Relaxed structures from a DFT study of Mn on Al's site at the As core of the 30° Shockley partial in AlAs (F-43m)

They can include metastable forms and reference structures, such as a clean host or a free molecule. Learned potentials proposed many of the starting structures, and made any amorphous part.

The defect in the dipole's cell (Al287As288Mn, net moment 6 μB), relaxed in r2SCAN:
576
Lattice="21.4726 -19.6914 0.9582 20.3661 19.6914 -0.876 0 0 16.0645" pbc="T T T"
As 12.512 9.417 -0.381
Al 14.847 10.229 -0.261
Al 28.767 10.239 -0.307
As 17.211 6.133 -0.212
As 24.182 6.132 -0.172
Al 19.533 6.945 -0.174
Al 26.491 6.952 -0.223
As 19.511 9.405 -0.189
As 26.463 9.404 -0.229
Al 21.831 10.221 -0.18
As 14.875 12.697 -0.236
Al 17.209 13.509 -0.159
Al 24.148 13.498 -0.172
Al 24.246 3.676 -0.112
As 21.834 12.68 -0.145
As 17.273 15.972 -0.072
As 24.17 15.955 -0.093
Al 15.197 0.388 0.043
Al 22.062 0.398 0.031
Al 19.609 16.806 -0.045
As 12.983 -0.511 0.144
Al 26.902 -2.867 0.231
Al 13.031 -2.926 0.31
As 29.34 -6.954 0.383
As 31.691 -3.604 0.379
Al 10.744 -6.3 0.476
Al 31.669 -6.093 0.475
As 10.784 -3.897 0.494
As 8.401 -7.016 0.601
Al 6.105 -2.9 0.721
Al 34.046 -2.823 0.82
As 6.122 -0.431 0.885
Al 3.896 0.445 0.972
As 41.263 -0.421 1.056
Al 38.963 0.413 1.114
As 34.201 -0.373 1.203
As 4.234 2.888 1.206
Al 6.603 3.68 1.265
As 6.654 6.144 1.37
Al 34.543 3.76 1.475
As 34.586 6.204 1.512
Al 9.002 6.933 1.543
As 11.431 2.798 1.632
As 32.237 3.021 1.638
Al 11.345 10.26 1.604
As 13.7 6.129 1.696
Al 29.952 7.01 1.664
As 29.939 9.451 1.681
As 9.577 -0.627 1.821
Al 13.749 3.661 1.76
Al 27.714 3.688 1.842
As 20.704 6.131 1.841
As 27.661 6.145 1.776
Al 16.029 6.946 1.78
Al 23.019 6.946 1.836
As 16.018 9.411 1.759
As 22.991 9.403 1.824
Al 18.346 10.225 1.816
Al 25.304 10.218 1.788
As 25.297 12.672 1.82
As 30.081 -0.431 1.94
As 18.451 2.858 1.882
As 25.417 2.858 1.899
Al 20.766 3.673 1.902
As 18.362 12.688 1.851
Al 20.686 13.508 1.872
Al 23.058 16.803 1.939
As 23.255 -0.423 2.042
Al 11.79 0.374 2.039
Al 25.555 0.403 2.017
As 20.737 15.969 1.957
As 16.317 -0.418 2.098
Al 18.61 0.405 2.056
As 18.755 -16.818 2.201
Al 21.075 -15.987 2.164
As 21.144 -13.527 2.244
Al 21.139 -6.149 2.249
As 21.08 -3.693 2.179
Al 16.438 -2.872 2.214
Al 23.394 -2.877 2.185
Al 16.531 -12.686 2.306
Al 23.47 -12.709 2.251
As 16.533 -10.234 2.331
As 23.492 -10.248 2.28
Al 18.847 -9.419 2.285
Al 25.82 -9.435 2.323
As 18.824 -6.964 2.267
As 25.811 -6.973 2.295
As 14.152 -3.732 2.328
As 28.096 -3.692 2.275
Al 30.416 -2.839 2.314
Al 32.213 0.67 2.299
Al 14.188 -6.177 2.361
Al 28.138 -6.152 2.366
Al 9.567 -3.022 2.422
As 30.494 -10.276 2.464
Al 11.895 -9.449 2.47
As 11.883 -7.008 2.505
As 32.839 -6.948 2.513
Al 7.24 -6.208 2.621
Al 35.183 -6.162 2.721
As 7.252 -3.762 2.68
As 35.24 -3.698 2.806
Al 7.491 0.404 2.764
Al 37.595 -2.887 2.903
As 2.822 -0.423 2.984
Al 0.537 0.42 3.031
As 37.814 -0.431 3.105
Al 35.519 0.38 3.194
As 7.813 2.822 3.265
As 35.665 2.859 3.437
Al 33.434 7.003 3.542
Al 10.192 3.578 3.577
As 10.179 6.069 3.578
As 12.511 9.412 3.635
Al 31.14 3.828 3.682
As 31.105 6.257 3.667
Al 12.508 6.931 3.682
Al 28.78 10.245 3.706
As 14.937 2.849 3.815
As 28.888 2.861 3.834
As 17.207 6.129 3.805
As 24.191 6.135 3.842
Al 19.531 6.945 3.841
Al 26.5 6.96 3.789
As 19.512 9.406 3.826
As 26.472 9.415 3.785
Al 14.845 10.227 3.756
Al 21.833 10.225 3.835
As 14.868 12.697 3.782
Al 24.163 13.51 3.843
As 21.948 2.857 3.92
Al 17.266 3.667 3.872
Al 24.252 3.678 3.9
As 21.845 12.687 3.869
Al 17.202 13.507 3.862
As 24.216 15.974 3.918
Al 22.101 0.403 4.043
Al 28.991 0.386 3.986
As 17.258 15.969 3.954
Al 19.591 16.802 3.977
As 19.807 -0.421 4.056
As 26.693 -0.422 4.056
Al 15.081 0.398 4.066
As 22.218 -16.811 4.167
Al 17.603 -15.99 4.224
Al 24.553 -15.983 4.177
As 17.615 -3.699 4.215
As 24.575 -3.698 4.214
Al 19.917 -2.875 4.182
Al 26.894 -2.871 4.25
As 12.746 -0.435 4.189
As 17.671 -13.528 4.297
As 24.626 -13.522 4.264
Al 19.987 -12.705 4.26
Al 26.963 -12.712 4.325
As 20.003 -10.245 4.289
As 26.995 -10.244 4.344
Al 22.324 -9.428 4.285
As 22.308 -6.968 4.265
Al 17.667 -6.152 4.28
Al 24.631 -6.156 4.289
Al 12.963 -2.886 4.307
As 13.072 -10.252 4.446
Al 15.381 -9.432 4.356
Al 29.331 -9.427 4.447
As 15.362 -6.985 4.351
As 29.344 -6.947 4.397
As 31.705 -3.59 4.385
Al 10.695 -6.151 4.5
Al 31.673 -6.084 4.486
As 10.651 -3.669 4.522
As 8.397 -6.997 4.616
Al 6.175 -2.9 4.731
Al 34.084 -2.857 4.819
As 6.419 -0.434 4.839
Al 32.283 0.668 4.898
Al 4.086 0.413 4.951
As 41.209 -0.425 5.096
As 34.422 -0.444 5.238
Al 38.921 0.415 5.155
As 4.264 2.871 5.211
Al 6.617 3.673 5.269
As 6.662 6.14 5.374
Al 34.572 3.765 5.469
As 34.597 6.208 5.53
Al 9.007 6.929 5.551
Al 11.345 10.261 5.617
As 11.392 2.786 5.686
As 32.286 2.998 5.66
As 13.692 6.115 5.719
Al 29.951 7.017 5.693
As 29.94 9.457 5.704
Al 13.737 3.645 5.796
Al 27.713 3.691 5.825
As 27.66 6.148 5.79
Al 16.026 6.938 5.798
Al 23.021 6.948 5.847
As 16.017 9.404 5.773
As 22.991 9.404 5.839
Al 18.346 10.221 5.831
Al 25.305 10.217 5.802
As 25.295 12.671 5.84
As 18.461 2.86 5.898
As 25.416 2.86 5.914
Al 20.775 3.675 5.916
As 20.707 6.132 5.855
As 18.366 12.684 5.864
Al 20.69 13.507 5.884
Al 23.068 16.809 5.942
As 16.332 -0.424 6.045
As 30.287 -0.361 5.985
Al 18.625 0.406 6.033
As 20.746 15.969 5.964
As 23.252 -0.423 6.074
Al 25.547 0.404 6.051
As 18.745 -16.815 6.218
Al 21.066 -15.983 6.183
As 21.084 -3.694 6.204
Al 16.442 -2.878 6.209
Al 23.396 -2.878 6.205
As 21.14 -13.523 6.261
Al 16.54 -12.685 6.322
Al 23.464 -12.699 6.269
As 23.493 -10.238 6.296
Al 18.851 -9.419 6.305
Al 25.822 -9.425 6.34
As 18.827 -6.965 6.291
As 25.82 -6.96 6.311
Al 21.142 -6.15 6.27
As 14.147 -3.719 6.291
As 28.123 -3.667 6.285
Al 30.448 -2.799 6.319
Al 11.661 0.385 6.259
As 16.539 -10.236 6.356
Al 14.191 -6.171 6.355
Al 28.149 -6.134 6.378
As 30.496 -10.28 6.475
Al 11.897 -9.451 6.454
As 11.887 -7.01 6.455
As 32.836 -6.946 6.527
Al 7.239 -6.215 6.648
Al 9.543 -3.011 6.649
Al 35.18 -6.166 6.746
As 7.234 -3.771 6.732
As 35.231 -3.7 6.844
Al 37.584 -2.882 6.931
As 2.867 -0.416 6.93
Al 0.573 0.42 7.003
Al 7.369 0.438 6.973
As 37.775 -0.422 7.166
As 9.544 -0.604 7.262
Al 35.491 0.45 7.259
As 7.781 2.86 7.301
As 35.671 2.901 7.463
Al 10.175 3.604 7.627
As 10.171 6.088 7.596
Al 33.431 7.015 7.553
As 12.512 9.417 7.648
Al 31.123 3.763 7.666
As 31.119 6.21 7.678
Al 12.506 6.938 7.702
Al 28.77 10.242 7.723
As 14.965 2.857 7.832
As 28.86 2.89 7.846
As 17.215 6.14 7.821
Al 26.493 6.953 7.803
As 19.514 9.409 7.843
As 26.466 9.407 7.801
Al 14.849 10.224 7.772
As 14.878 12.691 7.797
Al 29.053 0.447 7.944
As 21.945 2.856 7.937
Al 17.282 3.683 7.887
Al 24.25 3.679 7.914
As 24.185 6.134 7.858
Al 19.538 6.951 7.857
Al 21.833 10.224 7.851
As 21.837 12.683 7.887
Al 17.212 13.505 7.875
Al 24.152 13.502 7.86
As 24.175 15.96 7.937
As 17.277 15.968 7.962
Al 19.613 16.804 7.99
As 12.999 -0.461 8.132
As 19.772 -0.417 8.072
As 26.756 -0.411 8.058
Al 15.243 0.412 8.06
Al 22.074 0.401 8.06
As 22.228 -16.811 8.174
Al 17.62 -15.981 8.248
Al 24.563 -15.985 8.182
As 17.597 -3.692 8.231
As 24.59 -3.689 8.23
Al 19.904 -2.872 8.196
As 17.677 -13.522 8.318
As 24.63 -13.524 8.27
Al 19.993 -12.7 8.28
Al 26.967 -12.719 8.335
As 20.01 -10.241 8.308
Al 22.33 -9.424 8.304
As 22.316 -6.964 8.284
Al 17.656 -6.147 8.296
Al 24.639 -6.15 8.306
Al 13.025 -2.921 8.319
Al 26.911 -2.865 8.259
As 26.996 -10.249 8.356
Al 15.37 -9.423 8.37
As 15.345 -6.971 8.364
As 29.34 -6.947 8.41
As 31.688 -3.598 8.405
As 13.052 -10.227 8.464
Al 29.329 -9.426 8.456
Al 10.749 -6.299 8.508
Al 31.669 -6.091 8.503
As 10.784 -3.89 8.521
As 8.405 -7.011 8.632
Al 6.111 -2.897 8.754
Al 34.047 -2.853 8.844
As 6.158 -0.425 8.903
Al 3.918 0.444 8.998
As 41.28 -0.424 9.099
As 34.258 -0.395 9.229
Al 38.987 0.414 9.154
As 4.237 2.889 9.236
Al 6.602 3.686 9.306
As 6.654 6.151 9.399
Al 34.577 3.771 9.501
As 34.592 6.211 9.543
Al 8.998 6.951 9.566
Al 11.347 10.262 9.634
As 11.438 2.819 9.68
As 32.258 3.045 9.696
As 13.706 6.139 9.732
Al 29.95 7.017 9.691
As 29.94 9.458 9.714
As 9.616 -0.604 9.795
Al 13.76 3.674 9.807
As 27.66 6.152 9.807
Al 16.036 6.951 9.817
As 16.022 9.415 9.793
Al 18.35 10.227 9.849
Al 25.307 10.224 9.818
As 18.458 2.863 9.918
As 25.414 2.861 9.929
Al 20.771 3.678 9.933
Al 27.706 3.697 9.861
As 20.707 6.135 9.873
Al 23.021 6.951 9.865
As 22.994 9.408 9.855
As 18.367 12.689 9.885
As 25.303 12.679 9.851
Al 20.691 13.508 9.905
As 30.121 -0.421 10.032
Al 25.558 0.407 10.043
As 20.744 15.969 9.991
Al 23.066 16.805 9.973
As 16.328 -0.415 10.115
As 23.258 -0.421 10.074
Al 11.825 0.398 10.079
Al 18.618 0.409 10.076
Al 32.265 0.675 10.144
As 18.765 -16.816 10.234
Al 21.083 -15.984 10.198
As 21.083 -3.69 10.214
Al 16.439 -2.87 10.239
Al 23.397 -2.875 10.217
As 21.147 -13.525 10.277
Al 16.539 -12.682 10.338
Al 23.473 -12.707 10.286
As 23.495 -10.245 10.314
Al 18.85 -9.417 10.318
As 18.826 -6.962 10.302
As 25.816 -6.968 10.329
Al 21.142 -6.147 10.283
As 14.147 -3.715 10.342
As 28.105 -3.684 10.308
As 16.536 -10.231 10.366
Al 25.823 -9.431 10.356
Al 14.187 -6.164 10.383
Al 28.143 -6.149 10.397
Al 30.434 -2.856 10.359
As 30.492 -10.263 10.487
Al 11.895 -9.438 10.503
As 11.882 -6.994 10.542
As 32.84 -6.946 10.542
Al 9.577 -3.001 10.454
Al 7.246 -6.199 10.653
As 7.263 -3.751 10.711
Al 35.185 -6.169 10.753
As 35.242 -3.703 10.838
Al 7.52 0.422 10.786
Al 37.599 -2.894 10.936
As 2.845 -0.423 11.015
As 37.822 -0.435 11.14
Al 0.556 0.42 11.066
Al 35.546 0.405 11.215
As 7.827 2.838 11.293
As 35.682 2.872 11.469
Al 10.203 3.634 11.625
As 10.174 6.113 11.592
Al 33.436 7.008 11.572
Al 31.107 3.846 11.711
As 31.103 6.268 11.698
Al 12.511 6.945 11.717
As 12.514 9.424 11.665
Al 28.78 10.256 11.737
As 17.212 6.135 11.839
Al 26.496 6.967 11.819
As 26.472 9.421 11.817
Al 14.848 10.233 11.79
As 14.871 12.702 11.817
As 14.943 2.857 11.852
As 28.865 2.878 11.868
Al 17.265 3.673 11.907
Al 24.246 3.682 11.93
As 24.189 6.138 11.873
Al 19.534 6.948 11.874
As 19.516 9.409 11.859
Al 21.836 10.227 11.868
As 21.849 12.689 11.902
Al 17.206 13.508 11.895
Al 24.167 13.512 11.876
Al 28.959 0.414 12.03
As 21.943 2.858 11.952
As 17.261 15.97 11.988
As 24.222 15.976 11.951
Al 19.595 16.802 12.01
As 19.794 -0.418 12.087
As 26.682 -0.425 12.088
Al 15.082 0.398 12.079
Al 22.089 0.403 12.07
As 22.224 -16.81 12.201
Al 24.558 -15.984 12.212
As 17.607 -3.694 12.247
As 24.577 -3.697 12.248
Al 19.91 -2.873 12.212
As 12.785 -0.411 12.179
Al 17.624 -15.983 12.258
As 17.675 -13.523 12.331
As 24.63 -13.523 12.296
Al 19.992 -12.701 12.294
As 20.005 -10.242 12.323
Al 22.326 -9.425 12.318
As 22.309 -6.966 12.299
Al 24.632 -6.156 12.323
Al 17.662 -6.147 12.311
Al 26.896 -2.875 12.284
Al 12.965 -2.841 12.323
Al 26.967 -12.713 12.36
As 26.996 -10.245 12.376
Al 15.379 -9.422 12.386
As 15.356 -6.974 12.378
As 29.342 -6.949 12.43
As 31.702 -3.608 12.426
As 13.071 -10.247 12.478
Al 29.331 -9.429 12.479
Al 10.693 -6.116 12.535
Al 31.674 -6.102 12.522
As 8.401 -6.986 12.648
As 10.649 -3.628 12.566
Al 6.184 -2.896 12.766
Al 34.072 -2.877 12.843
As 6.446 -0.431 12.867
Al 4.108 0.411 12.984
As 41.211 -0.425 13.125
Al 32.233 0.676 13.113
As 34.376 -0.435 13.216
Al 38.921 0.417 13.192
As 4.268 2.87 13.244
Al 6.623 3.667 13.306
As 6.667 6.137 13.406
Al 34.584 3.767 13.5
As 34.593 6.208 13.561
Al 9.01 6.935 13.586
As 11.374 2.836 13.66
As 32.274 3.024 13.677
As 13.7 6.129 13.749
Al 29.943 7.026 13.726
As 29.937 9.465 13.733
Al 11.347 10.261 13.653
Al 13.697 3.655 13.813
As 27.653 6.157 13.822
Al 16.027 6.947 13.831
As 16.021 9.412 13.807
Al 25.302 10.215 13.836
As 18.456 2.859 13.932
As 25.403 2.861 13.944
Al 27.693 3.703 13.866
As 20.705 6.131 13.889
Al 23.019 6.946 13.882
As 22.989 9.401 13.872
Al 18.349 10.225 13.864
As 18.369 12.687 13.897
As 25.292 12.666 13.873
Al 20.692 13.508 13.917
As 30.23 -0.384 14.019
Al 20.769 3.673 13.95
As 20.748 15.97 13.997
Al 23.07 16.809 13.974
As 16.314 -0.419 14.082
As 23.23 -0.426 14.101
Al 18.606 0.403 14.07
Al 25.52 0.406 14.079
Al 21.072 -15.983 14.218
As 21.076 -3.693 14.235
Al 16.427 -2.87 14.241
Al 23.389 -2.879 14.237
As 18.749 -16.815 14.255
As 21.142 -13.524 14.294
Al 23.467 -12.701 14.303
As 23.494 -10.24 14.329
Al 18.848 -9.417 14.337
As 18.822 -6.962 14.323
As 25.819 -6.963 14.345
Al 21.137 -6.149 14.302
As 14.133 -3.708 14.318
As 28.118 -3.672 14.323
Mn 11.62 0.392 14.285
Al 16.538 -12.682 14.355
As 16.534 -10.232 14.387
Al 25.824 -9.428 14.374
Al 14.185 -6.156 14.383
Al 28.149 -6.141 14.416
Al 30.448 -2.83 14.368
As 30.496 -10.275 14.509
Al 11.894 -9.443 14.484
As 11.883 -7.001 14.483
As 32.838 -6.948 14.564
Al 7.234 -6.217 14.681
Al 9.528 -2.975 14.713
Al 35.179 -6.157 14.778
As 7.23 -3.779 14.766
As 35.223 -3.687 14.877
Al 37.58 -2.881 14.961
As 2.869 -0.415 14.956
Al 0.574 0.419 15.032
Al 7.368 0.412 15.035
As 37.737 -0.417 15.182
Al 35.44 0.45 15.309
As 7.777 2.847 15.334
As 9.52 -0.603 15.382
As 35.658 2.9 15.499
Al 10.179 3.597 15.611
As 10.168 6.088 15.634
Al 33.427 7.013 15.589
Al 31.103 3.769 15.717
As 31.112 6.214 15.702
Al 12.503 6.936 15.728
As 14.943 2.842 15.85
As 28.843 2.89 15.872
Al 17.259 3.672 15.916
Al 29.004 0.446 15.99
As 21.94 2.854 15.971
As 19.759 -0.417 16.109
As 26.718 -0.415 16.076
As 22.23 -16.812 16.208
Al 24.565 -15.987 16.214
Al 19.895 -2.872 16.229
Al 17.61 -15.983 16.281
As 17.672 -13.524 16.349
As 24.632 -13.526 16.302
Al 19.989 -12.702 16.311
As 20.006 -10.243 16.339
Al 22.327 -9.426 16.335
As 22.312 -6.967 16.314
Al 24.634 -6.153 16.338
Al 17.65 -6.145 16.328
As 17.587 -3.69 16.263
As 24.582 -3.693 16.261
Al 26.972 -12.724 16.367
As 26.997 -10.253 16.39
Al 15.366 -9.419 16.401
As 15.338 -6.967 16.394
As 13.05 -10.228 16.492
Al 29.331 -9.433 16.495
